DD-RSH-CAM run on chalcopyrite MgSiP2, Y_Mg, substituted fraction x = 1/10 finished: calculated HOMO-LUMO gap = 0.000 eV
r2SCAN+rVV10 run on HfRuPdGa [I-4m2, tetragonal] finished: near-Fermi-level density of states (DOS, window half-width ≈ 0.2 eV) = 0.251 states/eV per atom, ⟨v_F⟩ = 7.276 10⁵ m/s